Crystal, Case, Method, Remark, Result
Si dangling bond back-bonded to three Si atoms near the SiO₂/Si(001) interface, "0.7 Å into the Si from interface 2, total charge 0, reaction: Si-F + H2O → Si-OH + HF", HISS, one path at one site in one model; not checked against measurements, "initial state (IS) energy with the noninteracting neutral passivated defect and H₂O gas molecule as the reference -0.10 eV; energy at the top of the reaction barrier, taking the isolated uncharged passivated site plus H₂O in vacuum as zero 1.17 eV; ΔE of the final state (reference: passivated site alone at q = 0 and free H₂O) 0.15 eV"
Ga dangling bond back-bonded to three N atoms near the interface of SiO₂ on the polar faces of GaN, "0.7 Å into the GaN from interface 1, the Ga face, (0001), of GaN against SiO2, total charge 0, reaction: among the atoms of Ga-F + H2O, a step that breaks Ga-F, Ga-O and Ga-O and forms Ga-O, Ga-O and Ga-F", r2SCAN, one path at one site in one model; not checked against measurements, initial state (IS) energy with the noninteracting neutral passivated defect and H₂O gas molecule as the reference -0.18 eV; ΔE of the final state (reference: passivated site alone at q = 0 and free H₂O) -1.64 eV
SiO₂ on pseudomorphic Si₀.₅Ge₀.₅(001) with the in-plane lattice constant of Si, "Si dangling bond (backed by two Si and one Ge, a centre of the Pb family) near the interface, 0.9 Å into the Si0.5Ge0.5 from interface 1, total charge 0, reaction: Si-H + H2O → Si-OH + H2", HISS, one path at one site in one model; the reactants have a lower arrangement; not checked against measurements, initial state (IS) energy with the noninteracting neutral passivated defect and H₂O gas molecule as the reference 0.16 eV
SiO₂ on pseudomorphic Si₀.₇₅Ge₀.₂₅(001) with the in-plane lattice constant of Si, "Si dangling bond (backed by two Si and one Ge, a centre of the Pb family) near the interface, 0.9 Å into the Si0.75Ge0.25 from interface 1, total charge 0, reaction: Si-F + H2O → Si-OH + HF", HISS, one path at one site in one model; the reactants have a lower arrangement; not checked against measurements, initial state (IS) energy with the noninteracting neutral passivated defect and H₂O gas molecule as the reference 0.16 eV